Computed values

| Crystal | Case | Theory | Remark | Result |
|---|---|---|---|---|
| gas-phase reaction Hf(nPr)(OMe)3 → HfH(OMe)3 + propene | - | ωB97M-V//PBE0-D3(BJ) | not checked against measurements | activation enthalpy at 298 K (one step) 138.6 kJ/mol; Gibbs energy of activation at 298 K and 1 bar (one step) 142 kJ/mol; Gibbs energy of activation at 500 K and 1 bar (one step) 143 kJ/mol; Gibbs energy of activation at 700 K and 1 bar (one step) 143 kJ/mol |
| gas-phase reaction PH2I → PH + HI | - | ωB97M-V//PBE0-D3(BJ) | not checked against measurements; spin-contaminated; the products need a change of spin | activation enthalpy at 298 K (one step) 282.4 kJ/mol; Gibbs energy of activation at 298 K and 1 bar (one step) 269 kJ/mol; Gibbs energy of activation at 500 K and 1 bar (one step) 261 kJ/mol; Gibbs energy of activation at 700 K and 1 bar (one step) 254 kJ/mol |
| gas-phase reaction InH2(tBu) → InH3 + Me2C=CH2 | - | CCSD(T)//PBE0-D3(BJ) | not checked against measurements | activation enthalpy at 298 K (one step) 150.5 kJ/mol |
| gas-phase formation of Ga(C2H5)2(SiH3) and C2H6 from Ga(C2H5)3 and SiH4 by silylation | - | PW6B95-D3(BJ)//ωB97X-D3(BJ) | not checked against measurements | activation enthalpy at 298 K (from separated reactants, singlet path) 124.5 kJ/mol |
| the gas-phase reaction Al(CH3CH(CH2)CH3)2(hfac) → AlH(CH3CH(CH2)CH3)(hfac) + CH3C(CH2)CH3 | hfac: hexafluoroacetylacetonate | rev-vdW-DF2//PBE0-D3(BJ) | the same calculation in ωB97M-V missed its lab check on main-group barriers | activation enthalpy at 298 K (one step) 160.0 kJ/mol |
| gas-phase reaction Rh(acac)3 + H2 → RhH(acac)2 + Hacac | acac: acetylacetonato | r2SCAN-D4//PBE0-D3(BJ) | not checked against measurements; oxidative addition wasn't searched | activation enthalpy at 298 K (one step, from separated reactants) 160.8 kJ/mol |
| the gas-phase silylation ZrCl4 + SiHCl3 → Zr(SiCl3)Cl3 + HCl | - | CCSD(T)//ωB97X-D3(BJ) | not checked against measurements; its basis overbinds saddles with such heavy atoms, so the barrier is probably too low | activation enthalpy at 298 K (from separated reactants, singlet path) 196.4 kJ/mol |
| the gas-phase reaction Zn(OEt)2 + NH3 → Zn(NH2)(OEt) + EtOH | - | ωB97M-V//PBE0-D3(BJ) | not checked against measurements; the saddle lies below the separated products; the reactants first form a complex; the barrier from the reactants' complex may be much higher | activation enthalpy at 298 K (one step, from separated reactants) -5.6 kJ/mol; Gibbs energy of activation at 298 K and 1 bar (one step, from separated reactants) 40 kJ/mol; Gibbs energy of activation at 500 K and 1 bar (one step, from separated reactants) 71 kJ/mol; Gibbs energy of activation at 700 K and 1 bar (one step, from separated reactants) 101 kJ/mol |
| gas-phase oxidative addition Mo(CH2CHCH2)Cp(CO) + NH3 → MoH(CH2CHCH2)(NH2)Cp(CO) | - | PW6B95-D3(BJ)//ωB97X-D3(BJ) | the same calculation in ωB97M-V missed its lab check on activation energies | activation enthalpy at 298 K (from separated reactants, singlet path) 34.0 kJ/mol |
| WF6 + HI → WF5I + HF (gas-phase protonolysis) | - | CCSD(T)//ωB97X-D3(BJ) | the same calculation in ωB97M-V missed its lab check on activation energies; part of the path wasn't followed, so the barrier may be higher; its basis overbinds saddles with such heavy atoms, so the barrier is probably too low | activation enthalpy at 298 K (from separated reactants, singlet path) 124.1 kJ/mol |
| the gas-phase reaction WOCl4 + SiH4 → W(O)HCl3 + SiH3Cl | - | PBE0-D3(BJ) | not checked against measurements | activation enthalpy at 298 K (one step, from separated reactants) 74.3 kJ/mol; activation entropy at 298 K and 1 bar (one step, from separated reactants) -136 J/(mol K) |
| gas-phase reaction Al(C2H5)2Br → AlH(C2H5)Br + C2H4 | - | r2SCAN+rVV10//PBE0-D3(BJ) | the same calculation in ωB97M-V missed its lab check on main-group barriers; the saddle lies below the separated products | activation enthalpy at 298 K (one step) 119.4 kJ/mol |
| gas-phase reaction Se(OMe)2 + H2O → Se(OH)(OMe) + MeOH | - | ωB97M(2)//PBE0-D3(BJ) | not checked against measurements; the barrier from the reactants' complex may be much higher | activation enthalpy at 298 K (one step, from separated reactants) 117.2 kJ/mol |
| gas-phase reaction Rh(EtCp)(chd) + H2 → RhH(chd) + EtCpH | chd: 1,3-cyclohexadiene | ωB97M(2)//PBE0-D3(BJ) | not checked against measurements; the saddle lies below the separated products; oxidative addition wasn't searched | activation enthalpy at 298 K (one step, from separated reactants) 201.3 kJ/mol |
| gas-phase reaction MoI4 + SiH4 → MoHI3 + SiH3I | - | CCSD(T)//PBE0-D3(BJ) | not checked against measurements; oxidative addition wasn't searched | activation enthalpy at 298 K (one step, from separated reactants) 86.3 kJ/mol |
| gas-phase ligand exchange Pt(MeCp)(CH3)3 + AlCl3 → Pt(MeCp)(CH3)2Cl + Al(CH3)Cl2 | - | r2SCAN-D4//ωB97X-D3(BJ) | not checked against measurements; the saddle lies below the separated products | activation enthalpy at 298 K (from separated reactants, singlet path) 50.4 kJ/mol |